According to AMSET without the carriers' screening of phonons (r2SCAN's bands fitted to HSE06's, with spin-orbit coupling), orthorhombic BaCu2Se2 has a polar optical phonon (POP) fraction of intrinsic hole scattering at 900 K of 99 %, a thermoelectric power factor (PF) anisotropy ratio, best/worst axis, with hole doping optimized for the best axis (AMSET, T = 900 K) of 3.9, a maximum p-type power factor along the best axis at 900 K from AMSET of 8.4 μW/(cm K²), a σ (p = 10¹⁹ cm⁻³, 900 K, AMSET) of 11 S/cm and a hole drift mobility μ computed using AMSET at a carrier density of 10¹⁹ cm⁻³ and 900 K of 7 cm2/V·s.
At the AMSET without the carriers' screening of phonons (r2SCAN's bands fitted to HSE06's, with spin-orbit coupling) level, Ba2InO3F (space group P4/nmm) shows a polar optical phonon (POP) fraction of intrinsic hole scattering at 900 K of 99 %, a thermoelectric power factor (PF) anisotropy ratio, best/worst axis, with hole doping optimized for the best axis (AMSET, T = 900 K) of 1000, a maximum p-type power factor along the best axis at 900 K from AMSET of 3.2 μW/(cm K²), a σ (p = 10¹⁹ cm⁻³, 900 K, AMSET) of 3 S/cm and a hole drift mobility μ computed using AMSET at a carrier density of 10¹⁹ cm⁻³ and 900 K of 2 cm2/V·s.
According to AMSET without the carriers' screening of phonons (r2SCAN's bands fitted to HSE06's, with spin-orbit coupling), ordered Mg0.25Zn0.75O (space group Cm) has a polar optical phonon (POP) fraction of intrinsic hole scattering at 900 K of 91 %, a thermoelectric power factor (PF) anisotropy ratio, best/worst axis, with hole doping optimized for the best axis (AMSET, T = 900 K) of 2.1, a maximum p-type power factor along the best axis at 900 K from AMSET of 8.7 μW/(cm K²), a σ (p = 10¹⁹ cm⁻³, 900 K, AMSET) of 1 S/cm and a hole drift mobility μ computed using AMSET at a carrier density of 10¹⁹ cm⁻³ and 900 K of 1 cm2/V·s.
According to AMSET without the carriers' screening of phonons (r2SCAN's bands fitted to HSE06's, with spin-orbit coupling), hexagonal Al4SiC4 has a polar optical phonon (POP) fraction of intrinsic hole scattering at 900 K of 87 %, a thermoelectric power factor (PF) anisotropy ratio, best/worst axis, with hole doping optimized for the best axis (AMSET, T = 900 K) of 9.4, a maximum p-type power factor along the best axis at 900 K from AMSET of 17.4 μW/(cm K²), a σ (p = 10¹⁹ cm⁻³, 900 K, AMSET) of 5 S/cm and a hole drift mobility μ computed using AMSET at a carrier density of 10¹⁹ cm⁻³ and 900 K of 3 cm2/V·s.
According to AMSET without the carriers' screening of phonons (r2SCAN's bands fitted to HSE06's, with spin-orbit coupling), SrP (space group P-62m) has a polar optical phonon (POP) fraction of intrinsic hole scattering at 900 K of 97 %, a thermoelectric power factor (PF) anisotropy ratio, best/worst axis, with hole doping optimized for the best axis (AMSET, T = 900 K) of 1.9, a maximum p-type power factor along the best axis at 900 K from AMSET of 8.4 μW/(cm K²), a σ (p = 10¹⁹ cm⁻³, 900 K, AMSET) of 9 S/cm and a hole drift mobility μ computed using AMSET at a carrier density of 10¹⁹ cm⁻³ and 900 K of 5 cm2/V·s.
According to AMSET without the carriers' screening of phonons (r2SCAN's bands fitted to HSE06's, with spin-orbit coupling), yttrium sesquiselenide (space group Fddd) has a polar optical phonon (POP) fraction of intrinsic hole scattering at 900 K of 99 %, a thermoelectric power factor (PF) anisotropy ratio, best/worst axis, with hole doping optimized for the best axis (AMSET, T = 900 K) of 1.5, a maximum p-type power factor along the best axis at 900 K from AMSET of 5.2 μW/(cm K²), a σ (p = 10¹⁹ cm⁻³, 900 K, AMSET) of 8 S/cm and a hole drift mobility μ computed using AMSET at a carrier density of 10¹⁹ cm⁻³ and 900 K of 5 cm2/V·s.
According to AMSET without the carriers' screening of phonons (r2SCAN's bands fitted to HSE06's, with spin-orbit coupling), Cd2TeS (space group P3m1) has a polar optical phonon (POP) fraction of intrinsic hole scattering at 900 K of 90 %, a thermoelectric power factor (PF) anisotropy ratio, best/worst axis, with hole doping optimized for the best axis (AMSET, T = 900 K) of 32.5, a maximum p-type power factor along the best axis at 900 K from AMSET of 9.1 μW/(cm K²), a σ (p = 10¹⁹ cm⁻³, 900 K, AMSET) of 20 S/cm and a hole drift mobility μ computed using AMSET at a carrier density of 10¹⁹ cm⁻³ and 900 K of 13 cm2/V·s.
At the AMSET without the carriers' screening of phonons (r2SCAN's bands fitted to HSE06's, with spin-orbit coupling) level, TlPt2Se3 (space group P-3m1) (temperature: 900, bands: hse06, carriers: holes, doping: 19) shows a polar optical phonon (POP) fraction of intrinsic hole scattering at 900 K of 70 %, an intrinsic hole–polar-phonon scattering rate at 900 K of 35.5 per ps, a σ (p = 10¹⁹ cm⁻³, 900 K, AMSET) of 221 S/cm and an AMSET thermopower at 900 K for 10¹⁹ cm⁻³ hole doping of 249 uV/K.
At the AMSET without the carriers' screening of phonons (r2SCAN's bands fitted to HSE06's, with spin-orbit coupling) level, iron diboride (space group Pnma) shows a polar optical phonon (POP) fraction of intrinsic hole scattering at 900 K of 95 %, a thermoelectric power factor (PF) anisotropy ratio, best/worst axis, with hole doping optimized for the best axis (AMSET, T = 900 K) of 1.9, a maximum p-type power factor along the best axis at 900 K from AMSET of 117.5 μW/(cm K²), a σ (p = 10¹⁹ cm⁻³, 900 K, AMSET) of 17 S/cm and a hole drift mobility μ computed using AMSET at a carrier density of 10¹⁹ cm⁻³ and 900 K of 11 cm2/V·s.